Formula  Space group  Theory  Remark  Calculated band gap [eV]  experiment
PdPo7O16  C2  HSE  -  2.33  -
GeSi3  R-3m  r²SCAN  -  0.71  -
Cd3As2O8  P21/c  HSE  -  3.50  -
Cs4Sn2Br3Cl9  Cm  r²SCAN  -  2.60  -
RhSbTe  P213  HSE  -  0.75  -
Nb2TaBiS6  P6322  HSE  without spin-orbit coupling  0.31  -
InMg2SbTe2  Pmn21  G0W0 with spin-orbit coupling  -  1.84  -
HfTe  P4/nmm  r²SCAN+D4  -  0.00  -
Al2ScLuO6  Pmn21  HSE  -  6.79  -
CoNiAgO4  Pmn21  HSEsol  -  1.70  -
Sc4MgLi2Ge2Si6O24  P-1  HSE  -  6.30  -
As4S3  R3  DD-r²SCANH with spin-orbit coupling  -  3.30  -
TiCdCs2O4  Pca21  r²SCAN+U  -  3.86  -
LaBN2  P21  HSE  -  2.86  -
t-HfO2  -  r²SCAN  -  5.27  HfO2 (monoclinic, P21/c): band gap = 5.7 eV
Y3LaGe3  R3c  HSEsol  -  0.00  -
SnZnAg2S4  Pc  an optimally tuned hybrid with spin-orbit coupling  -  2.07  -
RhVO4  Pnc2  r²SCANh  -  1.61  -
SrB6O4N4  C2/c  HSE  -  6.06  -
HgGe2Si20P6H6  R-3  HSE  -  2.15  -
Pb2GeTa4O13  P21  G0W0 with spin-orbit coupling  -  4.09  -
GeS2  P42/nmc  HSE  -  2.27  GeS2 (amorphous, glass): optical gap = 3.2 eV (approximate)
rutile MgF2  P42/mnm  HSE  -  9.47  optical gap = 11.8 eV (single crystal)
AlIn4LiSe3S5  R3m  DD-r²SCANH with spin-orbit coupling  -  1.79  -
BiGaTe2  R-3m  HSE06+D3  -  0.19  -
HfW2O8  P213  HSE  -  5.46  -
Ca7Si2Bi2  R-3m  HSE  -  1.12  -
orthorhombic Sr2Si  Pnma  HSE  -  0.82  -
KAsP2O7  C2  HSE  -  6.24  -
Al3SbTe3  Pmm2  HSE  -  1.43  -
Cu2SrS2  P-3m1  HSE  -  2.17  -
WSnBa2O6  R-3  r²SCAN  -  1.27  -